HSE06 predicts that YAgGe (P-62m, no. 189) has a calculated band gap of 0.00 eV.

r2SCAN+rVV10 predicts that RhBi4Te (C2/c, no. 15) has a mean Bader charge (Rh) of -0.66 e, a mean Bader charge (Bi) of 0.31 e and a mean Bader charge (Te) of -0.57 e.

r2SCAN+rVV10 gives FrTlCl3 (Fm-3m) an electrons per atom (filled shells, Tl 6s) of 1.5, a band centre from the valence band top (filled shells, Tl 6s) of -4.54 eV, an electrons per atom (filled shells, Tl 6p) of 1.1, an electrons per atom (filled shells, Cl 3p) of 5.5 and a band centre from the valence band top (filled shells, Cl 3p) of -2.37 eV.

r2SCAN predicts that Ca2PdPtGe4 (Amm2, no. 38) has an electrons per atom (filled shells, Ge 4p) of 3.0 and a band centre from the Fermi level (filled shells, Ge 4p) of -3.30 eV.